Zr₂Mg₃O₇ (No. 139) by MACE-MPA-0 (machine-learned potential) => volume 13.6 Å³/atom
Ca₂PH (No. 156) by DFT (PBEsol) => volume 23.9 Å³/atom
FeAl₃La₄O₁₂ (No. 229), biaxially strained by +1.2% in the (001) plane by DFT (PBE) (remark: doubtful) => volume 11.2 Å³/atom
stannite Cu2MnSnSe4 (I-42m) by r2SCAN meta-GGA => volume 23.7 Å³/atom
PtRuNi2Si4 (Pm) by PET-OMAD-S (machine-learned potential) => volume 13.1 Å³/atom
ordered GaP₀.₈₇₅As₀.₁₂₅ (No. 146), biaxially strained by +2% in the (0001) plane by SevenNet-l3i5 (machine-learned potential) => volume 19.9 Å³/atom
NbTiO₄ (No. 119), biaxially strained by +3.6% in the (001) plane by DFT (PBE) => volume 12.9 Å³/atom
ordered Hf₀.₂₅Ti₀.₇₅Si (No. 47), biaxially strained by +4.5% in the (010) plane by DFT (PBE) => volume 15.6 Å³/atom